DFT results

Task: estimate the DFT (r2SCAN) result for a neutral missing cadmium atom (VCd) (next to 2 S and 2 Se) in Pb2Cd2SSe3 [#1] (32-atom host supercell, chemical potentials taken from the elemental phases).
Answer: defect formation energy 3.30 eV

Task: estimate the BEEF-vdW result for neutral antisite palladium on the titanium sublattice (PdTi) (site 2 of 4) in Ti8PdNi3 [#123] (48-atom host supercell, chemical potentials taken from the elemental phases) (remark: doubtful: it includes the strain energy of another functional's geometry).
Answer: defect formation energy 0.18 eV

Task: estimate the DFT (PBEsol) result for neutral interstitial hydrogen (H_{i}) in Ga6Al2N5As3 [#1] (32-atom host supercell, chemical potentials taken from the elemental phases) (remark: doubtful: it relaxed to a cell whose proportions differ from the given one's by over 8%).
Answer: defect formation energy 0.27 eV

Q: What does DFT (LDA) give for a neutral native phosphorus interstitial (P_{i}) in Y6As2PTe3 [#2] (36-atom host supercell, chemical potentials taken from the elemental phases) (remark: doubtful: it includes the strain energy of another functional's geometry)?
A: The defect formation energy is 0.94 eV.

Q: What does DFT (r2SCAN) give for a neutral Mn vacancy (next to 6 Mn and 8 Nb) in Nb4Mn5Al [P4/mmm] (40-atom cell, from the pure elements) (remark: doubtful)?
A: The defect formation energy is 1.58 eV.

Q: What does DFT (LDA) give for a neutral Ge vacancy (site 3 of 5) in SiGe5N8 [Pm] (28-atom cell, from the pure elements) (remark: doubtful: it includes the strain energy of another functional's geometry)?
A: The defect formation energy is 10.25 eV.

Task: estimate the r²SCAN+rVV10 result for neutral interstitial carbon (C_{i}) in ZrCo4Pd [#216] (24-atom host supercell, chemical potentials taken from the elemental phases).
Answer: defect formation energy 1.68 eV

Q: What does DFT (PBEsol) give for a neutral missing calcium atom (VCa) in CaCu2In [#51] (32-atom host supercell, chemical potentials taken from the elemental phases)?
A: The defect formation energy is 2.37 eV.